DFT results

Au4 Cd1 K2 S4 in Ibam | PET-MAD-S 1.6 (machine-learned potential) | enthalpy of formation: -0.71 eV/atom
TiWO5 in Pmc21 | PW91 (remark: doubtful: it includes the strain energy of another functional's geometry) | enthalpy of formation: -2.48 eV/atom
NiPd in P-6m2 | PBE | enthalpy of formation: 0.10 eV/atom
Al1 As2 Ga2 Sb1 in I-4m2 | PBE+D4 | enthalpy of formation: -0.25 eV/atom
Hf1 O6 Pb2 Ru1 in P4/mmm | optB88-vdW (remark: doubtful: it includes the strain energy of another functional's geometry) | enthalpy of formation: -2.02 eV/atom
Cu1 Ni1 in I4_1/amd | r2SCAN (remark: doubtful: it includes the strain energy of another functional's geometry) | enthalpy of formation: 0.09 eV/atom
Ge2 Te5 V2 in P-3m1 | LDA (remark: doubtful: it includes the strain energy of another functional's geometry) | enthalpy of formation: -0.05 eV/atom
ordered W0.5Mo0.5N in P6_3/mmc | r2SCAN | enthalpy of formation: -0.35 eV/atom
ordered Sn0.5Si0.5O2 in Ima2 | PBEsol | enthalpy of formation: -2.05 eV/atom
ordered PbGe0.5Sn0.5 in P3m1 | SevenNet-l3i5 (machine-learned potential) | enthalpy of formation: 0.16 eV/atom
Al2 Ba1 Hf1 O6 in I-42m | PBE (remark: doubtful: it includes the strain energy of another functional's geometry) | enthalpy of formation: -2.95 eV/atom
CoTiNiAl in Pmmm | PBE (remark: doubtful: it includes the strain energy of another functional's geometry) | enthalpy of formation: -0.50 eV/atom
Fe3 Ge1 in Pm-3m | PBEsol | enthalpy of formation: -0.14 eV/atom
MoWS3Se in P3m1 | PBE+D3(BJ) | enthalpy of formation: -0.90 eV/atom
Al3 Cu1 Pt1 in P3m1 | AM05 | enthalpy of formation: -0.58 eV/atom
Al2 Bi1 La1 O6 in R32 | PBE (remark: doubtful: it includes the strain energy of another functional's geometry) | enthalpy of formation: -2.71 eV/atom